{"compound": "second transition state in the aqueous cleavage of the Si-H bond of Si(GeH3)(OH)2-H (a cluster model of SiGe) by HF", "system": "3 further explicit waters, etchant at 1 mol/L, associative path; at this point: Si-H breaks and H transfer", "method": "ωB97M-V/SMD//B3LYP-D4", "Wiberg bond index (WBI) for the Si-H bond to the departing group": 0.35, "intrinsic atomic orbital (IAO) charge on the Si center [e]": 1.49, "IAO charge on the leaving H [e]": -0.26}
{"compound": "the intermediate in the aqueous cleavage of the Si-H bond of Si(GeH3)2(SiH3)-H (a cluster model of SiGe) by water", "system": "3 further explicit waters, in pure water, associative path; at this point: adduct", "method": "ωB97M-V/SMD//B3LYP-D4", "Wiberg bond index (WBI) for the Si-H bond to the departing group": 0.90, "intrinsic atomic orbital (IAO) charge on the Si center [e]": 0.48, "IAO charge on the leaving H [e]": -0.15, "Wiberg bond index (WBI) for the new Si-O bond": 0.42}
{"compound": "the first transition state in the aqueous cleavage of the Si-H bond of Si(OSiH3)2(SiH3)-H (a cluster model of silicon's native oxide) by HF", "system": "3 further explicit waters, etchant at 1 mol/L, associative path; at this point: Si-F forms and 2 H transfers", "method": "ωB97M-V/SMD//B3LYP-D4", "Wiberg bond index (WBI) for the Si-H bond to the departing group": 0.87, "intrinsic atomic orbital (IAO) charge on the Si center [e]": 1.22, "IAO charge on the leaving H [e]": -0.20, "WBI(Si–F, forming)": 0.30}
{"compound": "intermediate in the aqueous cleavage of the Si-H bond of Si(GeH3)2(OH)-H (a cluster model of SiGe) by water", "system": "3 further explicit waters, in pure water, associative path; at this point: adduct", "method": "ωB97M-V/SMD//B3LYP-D4", "Wiberg bond index (WBI) for the Si-H bond to the departing group": 0.85, "intrinsic atomic orbital (IAO) charge on the Si center [e]": 1.02, "IAO charge on the leaving H [e]": -0.20}
{"compound": "the first transition state in the aqueous cleavage of the Si-H bond of SiH(SiH3)2-H (a cluster model of silicon) by water (helped by NH3)", "system": "3 further explicit waters, etchant at 1 mol/L, associative path; at this point: Si-O forms and H transfer", "method": "ωB97M-V/SMD//B3LYP-D4", "Wiberg bond index (WBI) for the Si-H bond to the departing group": 0.92, "intrinsic atomic orbital (IAO) charge on the Si center [e]": 0.33, "IAO charge on the leaving H [e]": -0.15, "WBI(Si–O, forming)": 0.24}
{"compound": "intermediate in the aqueous cleavage of the Si-H bond of Si-H on the dimer of a nine-atom cage cut from Si(100) and capped with H (a cluster model of silicon) by water", "system": "3 further explicit waters, in pure water, associative path; at this point: adduct", "method": "ωB97M-V/SMD//B3LYP-D4", "Wiberg bond index (WBI) for the Si-H bond to the departing group": 0.89, "intrinsic atomic orbital (IAO) charge on the Si center [e]": 0.39, "IAO charge on the leaving H [e]": -0.15, "Wiberg bond index (WBI) for the new Si-O bond": 0.36}
{"compound": "the fifth transition state in the aqueous oxidation of the Si-H bond of SiHF2-H by HO2⁻", "system": "3 further explicit waters, etchant at 1 mol/L, multistep oxidation; at this point: H-O forms, Si-H breaks, O-O breaks and H transfer", "method": "ωB97M-V/SMD//B3LYP-D4", "remark": "probably too high, as this functional overestimates saddles with a long O-O bond", "Wiberg bond index (WBI) for the Si-H bond to the departing group": 0.48, "intrinsic atomic orbital (IAO) charge on the Si center [e]": 1.57, "IAO charge on the leaving H [e]": -0.14}
{"compound": "intermediate in the aqueous oxidation of the Si-H bond of Si(AsH2)(SiH3)(OH)-H (a cluster model of silicon with arsenic) by HO2⁻", "system": "3 further explicit waters, etchant at 1 mol/L, multistep oxidation; at this point: adduct", "method": "ωB97M-V/SMD//B3LYP-D4", "Wiberg bond index (WBI) for the Si-H bond to the departing group": 0.86, "intrinsic atomic orbital (IAO) charge on the Si center [e]": 1.00, "IAO charge on the leaving H [e]": -0.20}
{"compound": "second transition state in the aqueous cleavage of the Si-H bond of Si(OSiH3)3-H (a cluster model of silicon's native oxide) by F⁻ with NH4⁺", "system": "3 further explicit waters, etchant at 1 mol/L, its parts already together, associative path; at this point: Si-H breaks and 2 H transfers", "method": "ωB97M-V/SMD//B3LYP-D4", "Wiberg bond index (WBI) for the Si-H bond to the departing group": 0.11, "intrinsic atomic orbital (IAO) charge on the Si center [e]": 1.94, "IAO charge on the leaving H [e]": -0.36}
{"compound": "second transition state in the aqueous cleavage of the Si-H bond of SiH2(SiH3)-H (a cluster model of silicon) by F⁻", "system": "3 further explicit waters, etchant at 1 mol/L, associative path; at this point: Si-H breaks and H transfer", "method": "ωB97M-V/SMD//B3LYP-D4", "Wiberg bond index (WBI) for the Si-H bond to the departing group": 0.19, "intrinsic atomic orbital (IAO) charge on the Si center [e]": 0.82, "IAO charge on the leaving H [e]": -0.23}
{"compound": "first transition state in the aqueous oxidation of the Si-H bond of SiH2(GeH3)-H (a cluster model of SiGe) by peracetic acid", "system": "3 further explicit waters, etchant at 1 mol/L, multistep oxidation; at this point: Si-O forms and 2 H transfers", "method": "ωB97M-V/SMD//B3LYP-D4", "Wiberg bond index (WBI) for the Si-H bond to the departing group": 0.89, "intrinsic atomic orbital (IAO) charge on the Si center [e]": 0.63, "IAO charge on the leaving H [e]": -0.18, "WBI(Si–O, forming)": 0.29}
{"compound": "intermediate in the aqueous cleavage of the Si-H bond of Si(GeH3)3-H (a cluster model of SiGe) by HF", "system": "3 further explicit waters, etchant at 1 mol/L, associative path; at this point: adduct", "method": "ωB97M-V/SMD//B3LYP-D4", "Wiberg bond index (WBI) for the Si-H bond to the departing group": 0.91, "intrinsic atomic orbital (IAO) charge on the Si center [e]": 0.48, "IAO charge on the leaving H [e]": -0.15, "Wiberg bond index (WBI) for the new Si-F bond": 0.29}
{"compound": "second transition state in the aqueous cleavage of the Si-H bond of Si(OH)3-H by OH⁻", "system": "3 further explicit waters, etchant at 1 mol/L, associative path; at this point: Si-H breaks", "method": "ωB97M-V/SMD//B3LYP-D4", "Wiberg bond index (WBI) for the Si-H bond to the departing group": 0.25, "intrinsic atomic orbital (IAO) charge on the Si center [e]": 1.82, "IAO charge on the leaving H [e]": -0.53}
{"compound": "first transition state in the aqueous cleavage of the Si-H bond of SiH2(SiH3)-H (a cluster model of silicon) by HF2⁻", "system": "3 further explicit waters, etchant at 1 mol/L, associative path; at this point: Si-F forms and 2 H transfers", "method": "ωB97M-V/SMD//B3LYP-D4", "Wiberg bond index (WBI) for the Si-H bond to the departing group": 0.93, "intrinsic atomic orbital (IAO) charge on the Si center [e]": 0.56, "IAO charge on the leaving H [e]": -0.16, "WBI(Si–F, forming)": 0.19}
{"compound": "the second transition state in the aqueous oxidation of the Si-H bond of SiH-H on an edge of a ten-atom cage cut from silicon and capped with H, as on a (100) face (a cluster model of silicon) by H2O2", "system": "3 further explicit waters, etchant at 1 mol/L, multistep oxidation; at this point: H-O forms, Si-H breaks and O-O breaks", "method": "ωB97M-V/SMD//B3LYP-D4", "Wiberg bond index (WBI) for the Si-H bond to the departing group": 0.70, "intrinsic atomic orbital (IAO) charge on the Si center [e]": 0.55, "IAO charge on the leaving H [e]": -0.12}
{"compound": "intermediate in the aqueous cleavage of the Si-H bond of Si(SiH3)3-H (a cluster model of silicon) by water", "system": "3 further explicit waters, in pure water, associative path; at this point: adduct", "method": "ωB97M-V/SMD//B3LYP-D4", "Wiberg bond index (WBI) for the Si-H bond to the departing group": 0.70, "intrinsic atomic orbital (IAO) charge on the Si center [e]": 0.24, "IAO charge on the leaving H [e]": -0.28, "Wiberg bond index (WBI) for the new Si-O bond": 0.32}